Simulation summary

- HfGeO4 in Cmmm: DFT (PBEsol) static permittivity 20.4